At the a search for hops corrected in HSE06 (with a learned potential, which alone relaxed some or all structures) level, dolomite-type B2O6SnSr shows a HSE06 diffusion barrier for interstitial hydrogen along the most favourable path of 0.685 eV.

According to HSE06 (on a learned potential's structures, which DFT didn't relax again where its forces were small, with any size correction from that potential's own relaxations, and in HSE06's lattice), thortveitite-type Ge2In2O7 has a HSE06 diffusion barrier for interstitial hydrogen along the most favourable path of 0.581 eV.

According to a search for hops corrected in HSE06 (with a learned potential, which alone relaxed some or all structures), rhombohedral lithium hafnium tungsten oxide Li2HfWO6 (space group R3) has a HSE06 diffusion barrier for interstitial hydrogen along the most favourable path of 0.652 eV.

According to HSE06 (on a learned potential's structures, which DFT didn't relax again where its forces were small, with any size correction from that potential's own relaxations, and in HSE06's lattice), Ba2CrO4 (space group P21/c) has a HSE06 diffusion barrier for interstitial hydrogen along the most favourable path of 0.462 eV.

According to a search for hops corrected in HSE06 (with a learned potential, which alone relaxed some or all structures), Fe2GeO4 (space group Fd-3m) (ion: H, by: interstitial, directions: 1) has a HSE06 diffusion barrier for interstitial hydrogen along the most favourable path of 0.18 eV.

At the HSE06 (on a learned potential's structures, which DFT didn't relax again where its forces were small, with any size correction from that potential's own relaxations, and in HSE06's lattice) level, cubic magnesium vanadium oxide Mg6VO8 (space group Fm-3m) shows a HSE06 diffusion barrier for interstitial hydrogen along the most favourable path of 1.529 eV.

According to a search for hops corrected in HSE06 (with a learned potential, which alone relaxed some or all structures), LuInO3 (space group P63cm) has a HSE06 diffusion barrier for interstitial hydrogen along the most favourable path of 0.603 eV.

At the HSE06 (on a learned potential's structures, which DFT didn't relax again where its forces were small, with any size correction from that potential's own relaxations, and in HSE06's lattice) level, ilmenite-type GeO3Zn (space group R-3) shows a HSE06 diffusion barrier for interstitial hydrogen along the most favourable path of 0.844 eV.

At the HSE06 (on a learned potential's structures, which DFT didn't relax again where its forces were small, with any size correction from that potential's own relaxations, and in HSE06's lattice) level, calcite-type BO3V shows a HSE06 diffusion barrier for interstitial hydrogen along the most favourable path of 0.846 eV.

According to HSE06 (on a learned potential's structures, which DFT didn't relax again where its forces were small, with any size correction from that potential's own relaxations, and in HSE06's lattice), rhombohedral LiNO3 (space group R-3c) has a HSE06 diffusion barrier for interstitial hydrogen along the most favourable path of 0.266 eV.

According to a search for hops corrected in HSE06 (with a learned potential, which alone relaxed some or all structures), α-O8V2Zn3 (ion: H, by: interstitial, directions: 1) has a HSE06 diffusion barrier for interstitial hydrogen along the most favourable path of 0.42 eV.

At the a search for hops corrected in HSE06 (with a learned potential, which alone relaxed some or all structures) level, tetragonal MoO4Sr shows a HSE06 diffusion barrier for interstitial hydrogen along the most favourable path of 0.346 eV.

According to a search for hops corrected in HSE06 (with a learned potential, which alone relaxed some or all structures), orthorhombic barium gadolinium oxide BaGd2O4 (space group Pnma) (ion: H, by: interstitial, directions: 1) has a HSE06 diffusion barrier for interstitial hydrogen along the most favourable path of 0.419 eV.

At the HSE06 (on a learned potential's structures, which DFT didn't relax again where its forces were small, with any size correction from that potential's own relaxations, and in HSE06's lattice) level, CaGe2O5 (space group Pbam) (ion: H, by: interstitial, directions: 1) shows a HSE06 diffusion barrier for interstitial hydrogen along the most favourable path of 0.567 eV.

According to HSE06 (on a learned potential's structures, which DFT didn't relax again where its forces were small, with any size correction from that potential's own relaxations, and in HSE06's lattice), SrFe2(P2O7)2 (space group P-1) has a HSE06 diffusion barrier for interstitial hydrogen along the most favourable path of 0.578 eV.

According to HSE06 (on a learned potential's structures, which DFT didn't relax again where its forces were small, with any size correction from that potential's own relaxations, and in HSE06's lattice), CeSiO4 (space group I41/amd) has a HSE06 diffusion barrier for interstitial hydrogen along the most favourable path of 0.373 eV.

At the a search for hops corrected in HSE06 (with a learned potential, which alone relaxed some or all structures) level, monoclinic lithium chromium vanadium oxide Li3Cr2VO6 (space group C2/m) (ion: H, by: interstitial, directions: 1) shows a HSE06 diffusion barrier for interstitial hydrogen along the most favourable path of 0.506 eV.

At the a search for hops corrected in HSE06 (with a learned potential, which alone relaxed some or all structures) level, Ruddlesden–Popper O7Sn2Sr3 (space group Cmc2_1) shows a HSE06 diffusion barrier for interstitial hydrogen along the most favourable path of 0.378 eV.

According to HSE06 (on a learned potential's structures, which DFT didn't relax again where its forces were small, with any size correction from that potential's own relaxations, and in HSE06's lattice), TiO2-II (space group Pbcn) (ion: H, by: interstitial, directions: 1) has a HSE06 diffusion barrier for interstitial hydrogen along the most favourable path of 1.005 eV.